Computed values

| Compound | System | Theory | Remark | Isotropic ⁶⁹Ga hyperfine coupling a [MHz] | Axial ⁶⁹Ga hyperfine coupling b (A∥ = a + 2b) [MHz] |
|---|---|---|---|---|---|
| gallium(III) nitride | Li substitutional on Ga, charge -1, spin 1/2, about C3v symmetry, nucleus: Ga with 4 N at 1.93 to 1.96 Å, 1.94 Å from the atom with the most spin, mean of 3 alike | HSE06 hybrid DFT | the isotropic part lacks core polarization | -93.4 | -0.38 |